Simulation summary

At the GGA-PBEsol level, orthorhombic ordered Pd2Si0.5Ge0.5 [Imma] shows a lattice constant a of 5.294 Å, a cell length b of 5.302 Å, a c-axis lattice parameter of 12.60 Å, a crystallographic density Dx of 9.884 g/cm3 and a nearest-neighbor distance averaged over all atoms of 2.385 Å. According to r²SCAN, trigonal RaMgPH [P3m1] (biaxial ε∥ = -1%, (0001) plane) has a lattice constant a of 4.423 Å, a c-axis lattice parameter of 5.350 Å, a crystallographic density Dx of 5.173 g/cm3, a nearest-neighbor distance averaged over all atoms of 2.255 Å, a shortest Mg–X distance (X in the first shell) of 1.902 Å and a d_max from Mg to its first coordination shell of 1.902 Å. According to r2SCAN+D3(BJ), hexagonal ordered Ge0.5Si0.5C [P-6m2] (external pressure of 6 GPa) has a lattice constant a of 3.124 Å, a c-axis lattice parameter of 6.190 Å, a crystallographic density Dx of 3.958 g/cm3, a nearest-neighbor distance averaged over all atoms of 1.804 Å, a shortest Ge–X distance (X in the first shell) of 1.804 Å and a d_max from Ge to its first coordination shell of 1.804 Å. According to r²SCAN, Ca2Pt3Zn [R-3m] has a lattice constant a of 5.561 Å, a c-axis lattice parameter of 12.34 Å, a crystallographic density Dx of 11.02 g/cm3, a nearest-neighbor distance averaged over all atoms of 2.748 Å and an average distance from Ca to its 16 nearest neighbors of 3.195 Å. At the r²SCAN level, monoclinic Zr6ScGa2N3 [C2/m] shows a lattice constant a of 5.614 Å, a cell length b of 9.684 Å, a c-axis lattice parameter of 7.592 Å, a crystallographic density Dx of 6.402 g/cm3, a nearest-neighbor distance averaged over all atoms of 2.429 Å and a lattice angle β of the conventional cell of 103.5 °. According to GGA-PBEsol, orthorhombic Sn2GeSiO8 [Imm2] has a lattice constant a of 6.437 Å, a cell length b of 6.470 Å, a c-axis lattice parameter of 5.999 Å, a crystallographic density Dx of 6.196 g/cm3 and a nearest-neighbor distance averaged over all atoms of 1.861 Å. At the r²SCAN level, monoclinic CsBeAs [C2/m] shows a lattice constant a of 14.15 Å, a cell length b of 3.876 Å, a c-axis lattice parameter of 6.695 Å, a crystallographic density Dx of 4.100 g/cm3, a nearest-neighbor distance averaged over all atoms of 2.661 Å and a lattice angle β of the conventional cell of 106.9 °. According to r²SCAN, monoclinic CsKSn2O3 [C2] has a lattice constant a of 12.37 Å, a cell length b of 8.769 Å, a c-axis lattice parameter of 8.738 Å, a crystallographic density Dx of 4.515 g/cm3, a nearest-neighbor distance averaged over all atoms of 2.329 Å and a lattice angle β of the conventional cell of 134.8 °. At the r²SCAN level, orthorhombic KSrI3 [Cmcm] shows a lattice constant a of 4.744 Å, a cell length b of 15.52 Å, a c-axis lattice parameter of 12.02 Å, a crystallographic density Dx of 3.809 g/cm3, a nearest-neighbor distance averaged over all atoms of 3.330 Å and an average distance from Sr to its 6 nearest neighbors of 3.288 Å. At the r²SCAN level, tetragonal BeZn3Te4 [I-42m] (biaxial ε∥ = +1%, (001) plane) shows a lattice constant a of 6.062 Å, a c-axis lattice parameter of 11.86 Å, a crystallographic density Dx of 5.455 g/cm3, a nearest-neighbor distance averaged over all atoms of 2.542 Å, a shortest Te–X distance (X in the first shell) of 2.477 Å and a d_max from Te to its first coordination shell of 2.666 Å. According to r²SCAN, tetragonal TaMo4 [I4/m] (biaxial ε∥ = +2.4%, (001) plane) has a lattice constant a of 7.276 Å, a c-axis lattice parameter of 3.130 Å, a crystallographic density Dx of 11.32 g/cm3, a nearest-neighbor distance averaged over all atoms of 2.768 Å, a shortest Mo–X distance (X in the first shell) of 2.759 Å and a d_max from Mo to its first coordination shell of 2.807 Å. At the r²SCAN level, orthorhombic ordered Mg0.4Cd0.6S [Imm2] (biaxial ε∥ = +1%, (100) plane) shows a lattice constant a of 4.056 Å, a cell length b of 20.68 Å, a c-axis lattice parameter of 5.843 Å, a crystallographic density Dx of 3.700 g/cm3, a nearest-neighbor distance averaged over all atoms of 2.497 Å and a shortest Cd–X distance (X in the first shell) of 2.546 Å.